DFT results

| Compound | Symmetry | System | Theory | Remark | Result |
|---|---|---|---|---|---|
| As1 Co1 Pd1(001) | Pnma | slab thickness = 10.4 Å | PET-OMat-S (machine-learned potential) | - | surface energy σ 1.23 J m⁻² |
| N2 Sr1 Zn2 | P2/m | - | vdW-DF | - | density of states N(E) averaged over approximately E<sub>F</sub> ± 0.2 eV 0.188 states/eV per atom |
| Hf2ZrSnO8 | I-42m | - | DFT-PBE | - | crystallographic density D<sub>x</sub> 8.355 g/cc; average nearest-neighbor distance 2.045 angstrom; a 5.103 angstrom; cell parameter along the c axis 10.61 angstrom; average distance from Hf to its 4 nearest neighbors 2.063 angstrom; average distance from Sn to its 4 nearest neighbors 2.001 angstrom |
| C15 NbCo<sub>2</sub> | - | Ti atom occupying a Nb lattice site, 1/8 substitution | SevenNet-0 (machine-learned potential) | - | substitution energy -0.49 eV |
| Pb3 Se1 Te2(10-10) | P-3m1 | slab thickness = 15.5 Å | DFT-PBEsol | - | electron affinity χ 4.04 eV |
| Al1 H1 Sn1 Sr1(11-20) | P3m1 | slab thickness = 4.5 Å | DFT-HSE06 | - | valence band maximum below the vacuum level 3.94 eV |
| Ge1 Se6 Sn2 | P-31m | two-dimensional crystal, 2-layer | DFT-PBE | - | hole effective mass (harmonic mean over directions) 0.314 m0 |
| Pt2 Se6 Ti1 | P-3m1 | neutral Se vacancy (site 1 of 3), pure-element reservoirs, 36-atom supercell | PET-OMat-S (machine-learned potential) | doubtful: it includes the strain energy of another functional's geometry | E<sub>f</sub> 1.60 eV |
| H1 Ni1(110) | Fm-3m | slab thickness = 5.3 Å | DFT-PBE | - | work function φ 4.57 eV |
| RbCOF3 | P21/c | Cs substituting for Rb, 1 in 8 | B3LYP+D4 | - | calculated largest E<sub>g</sub> near the Fermi energy 8.437 eV; calculated gap between the highest occupied and lowest unoccupied levels 8.437 eV |
| Hf2 S6 Ti1 | - | two-dimensional crystal | DFT-r2SCAN | - | valence band maximum below the vacuum level 6.41 eV |
| Ge1 Si1 Ti1(010) | Fdd2 | slab thickness = 8.6 Å | DFT-PBE | - | calculated band gap E<sub>g</sub> 0.00 eV |